Formula	Case	Functional	Remark	Result
tetragonal (P42/nmc) HfO2 with Al on 12.5% of the cation sites and compensating vacancies on 3.12% of the O sites	clamped to the polar phase's (001) plane at +2% biaxial strain, in its own lowest orientation, one quasi-random Hf28Al4O62 cell	HSE06 on r2SCAN+rVV10 geometries	not checked against measurements; the tetragonal cell is distorted, and is tetragonal only on average	theoretical band gap (counting any defect levels) 5.83 eV
polar orthorhombic (Pca21) HfO2 with La on 6.25% of the cation sites and compensating vacancies on 1.56% of the O sites	stress-free, one quasi-random Hf30La2O63 cell, uniform polarization reversal through the tetragonal structure	HSE06 on r2SCAN+rVV10 geometries	the tetragonal structure is distorted	theoretical band gap (at the transition state) 5.81 eV
ZrO2:Ge (6.25 cat%) in the monoclinic P21/c phase	clamped to the polar phase's (111) plane at +2% biaxial strain, in its own lowest orientation, one quasi-random Zr30Ge2O64 cell	HSE06 on r2SCAN+rVV10 geometries	not checked against measurements	theoretical band gap (counting any defect levels) 5.11 eV
w-Zn0.67Mg0.33O with 4.17% Y and 2.08% compensating vacancies on the cation sublattice	stress-free, one quasi-random Zn29Mg16Y2O48 cell, uniform polarization reversal through the layered hexagonal structure	HSE06 on r2SCAN+rVV10 geometries	-	theoretical band gap (at the transition state) 3.33 eV
polar orthorhombic (Pca21) ZrO2 with N on 6.25% of the anion sites and compensating vacancies on 3.12% of the O sites	stress-free, Zr32O58N4 cell	HSE06 on r2SCAN+rVV10 geometries	not checked against measurements; the polar phase is strongly distorted; a more distorted form of the stress-free polar phase is lower	theoretical band gap (counting any defect levels) 4.48 eV
polar orthorhombic (Pca21) Hf0.5Zr0.5O2 with Al on 6.25% of the cation sites, Ge on 3.12% of the cation sites and compensating vacancies on 1.56% of the O sites	stress-free, one quasi-random Zr15Hf14Al2GeO63 cell, lowest unconstrained path found for polarization reversal in 32 formula units	HSE06 on r2SCAN+rVV10 geometries	-	theoretical band gap (at the transition state) 5.15 eV
cubic rocksalt (B1) AlN with 6.25% boron substitution on the cation sublattice	stress-free, one quasi-random Al45B3N48 cell	r2SCAN+rVV10	the same calculation in HSE06 missed its lab check	theoretical band gap (counting any defect levels) 4.00 eV
polar orthorhombic (Pca21) HfO2 with Ba on 3.12% of the cation sites and compensating vacancies on 1.56% of the O sites	clamped to the polar phase's (111) plane at 0% biaxial strain, in its own lowest orientation, one quasi-random Hf31BaO63 cell	DFT (PBEsol)	not checked against measurements	theoretical band gap (counting any defect levels) 3.93 eV
Ti:HfO2 in the non-polar Pbcn phase, 6.25% Ti on cation sites	clamped to the polar phase's (111) plane at +1% biaxial strain, in its own lowest orientation, one quasi-random Hf30Ti2O64 cell	DFT (r2SCAN)	not checked against measurements	theoretical band gap (counting any defect levels) 3.89 eV
ZrO2:La,Ce (antipolar Pbca, La = 6.25% of cations, Ce = 3.12% of cations, compensating V_O = 1.56% of O sites)	stress-free, one quasi-random Zr29La2CeO63 cell	DFT (r2SCAN)	not checked against measurements	theoretical band gap (counting any defect levels) 2.36 eV
wurtzite GaN with In on 4.17% of the cation sites	stress-free, one quasi-random Ga46In2N48 cell	r2SCAN+rVV10	the same calculation in HSE06 missed its lab check	theoretical band gap (counting any defect levels) 2.21 eV
Hf0.5Zr0.5O2:Ge (6.25 cat%) in the monoclinic P21/c phase	stress-free, one quasi-random Hf15Zr15Ge2O64 cell	hybrid DFT (HSE06)	not checked against measurements	theoretical band gap (counting any defect levels) 5.34 eV